r2SCAN meta-GGA run on MoP2 (molybdenum diphosphide) in Cmc21, No. 36, (010) surface finished: surface energy = 1.38 J/m2
r2SCAN+rVV10 run on CsTaTe3 in P63/mmc, No. 194, (11-20) surface finished: surface energy = 0.23 J/m2
r2SCAN meta-GGA run on Zr7Ir3 in P63mc, No. 186, (10-10) surface finished: surface energy = 1.68 J/m2
r2SCAN meta-GGA run on Ba3Nb5O15 in P4/mbm, (001) surface finished: surface energy = 1.04 J/m2
r2SCAN meta-GGA run on BaMg2S3 in Immm, No. 71, (103) surface finished: surface energy = 0.63 J/m2
r2SCAN+rVV10 run on Cu2SiSe3 in Cc, No. 9, (021) surface (remark: may be polar) finished: surface energy = 0.58 J/m2
r2SCAN meta-GGA run on B6As (boron subarsenide) in R-3m, No. 166, (20-25) surface finished: surface energy = 2.95 J/m2
r2SCAN meta-GGA run on KSrCeSbO6 in F-43m, No. 216, (100) surface finished: surface energy = 1.21 J/m2